DFT results

ZrSn2S4Se2 (space group Cm), +2.4% uniaxial strain along [010], other dimensions held
functional: rev-vdW-DF2
computed band gap Eg: 0.31 eV